Simulation summary

r2SCAN molecular dynamics gives one impact of a neutral 50 eV Ne atom on bare (-111)-oriented monoclinic HfO2 surface (incident along the normal, on a line that passes 0.80 Å from O 1.2 Å below the top and 1.59 Å from Hf 1.2 Å below the top, slab at 0 K, depths below the host's highest atom, negative above it) (remark: one trajectory, not a mean) a gain in potential energy (at 0.6 fs) of -0.02 eV, a gain in potential energy (at 3.6 fs) of -0.02 eV, a gain in potential energy (at 6.5 fs) of 0.18 eV, a gain in potential energy (at 9.5 fs) of 2.06 eV, a gain in potential energy (at 12.7 fs) of 12.45 eV and a gain in potential energy (at 14.1 fs) of 17.70 eV.